We ran DD-PBE0 on HSE06 geometries on Sn on Si's site next to interstitial C in diamond cubic Si [Fd-3m] (charge -1, spin 1/2, about Cs symmetry, nucleus: Si with 4 Si at 2.33 to 2.36 Å, 3.72 Å from the atom with the most spin, mean of 2 alike) (remark: probably depends on the cell's size) and found that its atomic spin population (Voronoi partitioning) is 0.027 electrons.